First-principles data

FeCuLuBaO5 in P4mm, uniaxial strain ε = +1.5% along [110] by MS-PBEl (remark: not the ground state) -> magnetic moment 0.54 μB per atom
Nb2SSeTe2 in P3m1 by BEEF-vdW -> volume 25.3 Å³ per atom
AlNiMoTa in F-43m, uniaxial strain ε = +1.5% along [001] by PBEsol -> volume 14.5 Å³ per atom
GaNi5Si in P4/mmm by SevenNet-l3i5 (machine-learned potential) -> elastic constant C44 74.50 GPa, Poisson's ratio (Hill average) 0.371, longitudinal speed of sound in a polycrystal 5.483 km/s, transverse speed of sound in a polycrystal 2.480 km/s, elastic Debye temperature 364.9 K
CrAg2S2F in P-3m1, ↑↑↓↓ spin order by r2SCAN -> largest spin moment on one atom 2.845 μB, energy relative to the parallel start 40.44 meV per Cr atom
NbNi2Al8 in Immm, +1.5% biaxial strain in the (100) plane by LDA (remark: doubtful: the average over energy may be far from the value at the Fermi level itself, and can even change the other way) -> density of states within about 0.4 eV of the Fermi level 0.320 states/eV per atom
In4Ag5 in I4/mmm by PBEsol -> formation energy 0.01 eV per atom
MoTa2S2Se4 in P3m1 by HSEsol -> computed band gap 0.00 eV
Cu2InRh in Pmm2 by PET-OMAD-S (machine-learned potential) (remark: without LO-TO splitting) -> highest zone-center phonon 242 cm⁻¹
Re4Cr3 in I4/mmm, +1.5% shear deformation between [100] and [001] by MACE-MPA-0 (machine-learned potential) -> energy relative to the unstrained cell 1.104 meV/atom, shear stress 1.740 GPa
Au3Ag6Sn2Bi in P3m1 by HSE06 -> density of states within about 0.4 eV of the Fermi level 0.269 states/eV per atom
V3Al in Pm-3n, +1% biaxial strain in the (001) plane by r2SCAN -> volume 13.7 Å³ per atom